{"compound": "(001)-oriented tetragonal Sc4Si2N surface", "space_group": "I4/mmm", "method": "BEEF-vdW, on RPBE's structures", "E_ads(O) from BEEF-vdW [eV]": -1.34}
{"compound": "rhombohedral Mg15PdSi8O32", "space_group": "R-3m", "method": "r2SCAN0", "volume [Å^3/atom]": 9.3}
{"compound": "tetragonal Cu2MgGeSe4", "space_group": "I-42m", "method": "an optimally tuned hybrid (PBE-based, with a spin-orbit correction)", "calculated Eg^dir − Eg (optimally tuned hybrid) [eV]": 0.00}
{"compound": "trigonal FeAs2O6", "space_group": "P-31m", "method": "HSE06", "calculated band-gap energy [eV]": 2.40}